Calculated properties

compound  space group  system  method  formation energy [eV]
C15 ScAl₂  -  neutral vacancy on the scandium sublattice (VSc), at the Sc-rich extreme  r²SCAN  2.8
LaAlSn  I41md  neutral Al vacancy, Al-rich  r²SCAN  -0.1